{"compound": "Al5Ga3N7As", "space_group": "Cm", "system": "neutral gallium vacancy (site 1 of 3), 32-atom cell, chemical potentials of the pure elements", "method": "HSE06", "remark": "doubtful: it includes the strain energy of another functional's geometry", "formation energy E_f [eV]": 1.87}
{"compound": "Ru2MoSi", "space_group": "P4/mmm", "system": "neutral antisite molybdenum on the silicon sublattice, 32-atom cell, chemical potentials of the pure elements", "method": "r2SCAN+SOC", "formation energy E_f [eV]": 2.06}
{"compound": "Ni4Co2La3(010) surface", "space_group": "C2/m", "system": "5.9 Å thin film", "method": "r2SCAN", "N(E) within ~0.2 eV of EF [states/eV per atom]": 0.528, "near-EF spin polarization [%]": -30.93, "largest local spin magnetic moment μ_spin [Bohr magnetons]": 1.776}
{"compound": "Sn2CoZr6", "space_group": "P-62m", "system": "substitutional hafnium impurity at the zirconium site (13-fold site), site fraction 1/18", "method": "r2SCAN+SOC", "N(E) within ~0.4 eV of EF [states/eV per atom]": 0.955}
{"compound": "NiNaO6I(11-20) surface", "space_group": "P312", "system": "9.9 Å thin film", "method": "r2SCAN+rVV10", "magnetic moment per atom [μ_B/atom]": 0.11}
{"compound": "ferroelectric lithium niobate", "space_group": "R3c", "system": "substitutional tellurium impurity at the niobium site, doped with 7.14% tellurium", "experimental value": "undoped LiNbO3 (R3c): optical gap 3.8 eV (optical absorption)", "method": "DD-RSH-CAM", "calculated widest gap in the density of states around EF [eV]": 3.027, "calculated HOMO-LUMO gap [eV]": 1.784, "cell spin magnetic moment [Bohr magnetons]": 1, "largest local spin magnetic moment μ_spin [Bohr magnetons]": 0.247}
{"compound": "In4Ag(110) surface", "space_group": "I4/mmm", "system": "4.6 Å thin film", "method": "WC", "remark": "doubtful", "N(E) within ~0.2 eV of EF [states/eV per atom]": 0.596}
{"compound": "Bi2Ti6P", "space_group": "P-62m", "method": "PBEsol", "K0 [GPa]": 118}
{"compound": "zinc tungstate (ZnWO4)", "space_group": "P2/c", "system": "substitutional iron impurity at the zinc site, site fraction 1/4", "method": "r2SCAN", "substitution energy [eV]": 0.59}
{"compound": "Sb4SiSe4S4", "space_group": "Imm2", "method": "HSE06", "lowest photon energy hν with α ≥ 10 μm⁻¹ [eV]": 2.208, "R(589 nm) [%]": 34.01, "index of refraction n for 589 nm light": 3.761, "imaginary refractive index (589 nm)": 0.362, "index of refraction n for 193 nm light": 1.693, "imaginary refractive index (193 nm)": 1.922}
{"compound": "Ba3GeO(100) surface", "space_group": "Pnma", "system": "11.3 Å thin film", "method": "HSE06", "ionization energy [eV]": 1.82}
{"compound": "VTe4", "space_group": "P4/mcc", "method": "LDA", "remark": "doubtful: it includes the strain energy of another functional's geometry", "heat of formation [eV per atom]": -0.16}
{"compound": "GaB2As2Sb", "space_group": "Imm2", "system": "(100) surface, 3.5 Å film", "method": "PBEsol", "ionization energy [eV]": 5.04}
{"compound": "W4TaTi3(010) surface", "space_group": "Cmm2", "system": "9.0 Å thin film", "method": "r2SCAN", "surface formation energy [J/m²]": 2.72}
{"compound": "MgCa4Ba", "space_group": "P4/mmm", "system": "substitutional tin impurity at the magnesium site, site fraction 1/4", "method": "r2SCAN-L", "remark": "doubtful: it includes the strain energy of another functional's geometry", "substitution energy [eV]": -1.52}
{"compound": "AlFe2Mn", "space_group": "I4/mmm", "method": "mBEEF", "calculated HOMO-LUMO gap [eV]": 0.104}
{"compound": "monocalcium aluminate (CaAl2O4)", "space_group": "P21/m", "system": "substitutional zirconium impurity at the aluminum site (site 2 of 2), site fraction 1/8", "method": "vdW-DF2", "remark": "doubtful: it includes the strain energy of another functional's geometry", "substitution energy [eV]": 2.95}
{"compound": "Zn2MgSe2Te(010) surface", "space_group": "Cm", "system": "8.3 Å thin film", "method": "r2SCAN", "CBM depth below vacuum [eV]": 3.30}
{"compound": "Y4InSnC2", "space_group": "P-6m2", "system": "(11-20) surface, 8.9 Å film", "method": "HSE06", "calculated electronic band gap [eV]": 0.00}
{"compound": "Ru2Si", "space_group": "Pnma", "system": "substitutional lead impurity at the ruthenium site (site 1 of 2), doped with 12.5% lead", "method": "LDA", "N(E) within ~0.4 eV of EF [states/eV per atom]": 0.696}
{"compound": "PtCo2(100) surface", "space_group": "Pnma", "system": "5.1 Å thin film", "method": "HSE03", "remark": "doubtful: the cells may be in different spin or electronic states, so their differences needn't come from the stated change", "vacuum work function [eV]": 4.55}
{"compound": "RhNaRb2F6(110) surface", "space_group": "Fm-3m", "system": "9.0 Å thin film", "method": "N12", "ionization energy [eV]": 5.00}
{"compound": "LiH4AsCO3", "space_group": "P21/c", "method": "PBEsol", "reciprocal of the direction-averaged inverse hole effective mass [m₀]": 4.672}
{"compound": "PdRu5Zr6", "space_group": "Immm", "method": "HISS", "N(E) within ~0.4 eV of EF [states/eV per atom]": 0.422}
{"compound": "CuHg2InSe4", "space_group": "Cm", "method": "MACE-MPA-0 (machine-learned potential)", "Voigt–Reuss–Hill shear modulus [GPa]": 12.88, "VRH Young's modulus [GPa]": 34.90, "Poisson's ratio (Hill)": 0.355, "longitudinal acoustic velocity (polycrystalline average) [km/s]": 2.942, "transverse elastic wave velocity in the polycrystal [km/s]": 1.396, "Debye temperature (elastic) [K]": 153.8}
{"compound": "HfNbNiSi2", "space_group": "C2/m", "method": "r2SCAN", "heat of formation [eV per atom]": -0.82}
{"compound": "Pd4Rh(10-11) surface", "space_group": "R-3m", "system": "4.7 Å thin film", "method": "PBEsol", "vacuum work function [eV]": 5.22}
{"compound": "ferrous pyrophosphate (Fe2P2O7)", "space_group": "C2/m", "method": "PBEsol", "magnetic moment per atom [μ_B/atom]": 0.73}
{"compound": "Co3Si", "space_group": "Pmmn", "method": "WC", "magnetic moment per atom [μ_B/atom]": 0.75}
{"compound": "PdFe15", "space_group": "Pm-3m", "system": "neutral antisite palladium on the iron sublattice (site 1 of 4), Fe-rich case, periodic cell with 32 atoms", "method": "N12", "remark": "doubtful: it includes the strain energy of another functional's geometry", "formation energy E_f [eV]": -0.46}
{"compound": "Y3Ca5S8", "space_group": "R-3m", "system": "neutral calcium vacancy (site 2 of 3), simulation box of 32 atoms", "method": "HSEsol", "N(E) within ~0.4 eV of EF [states/eV per atom]": 0.215}
{"compound": "VFe2Pt3", "space_group": "P4/mmm", "method": "PBEsol", "transverse elastic wave velocity in the polycrystal [km/s]": 2.864, "Debye temperature (elastic) [K]": 398.9}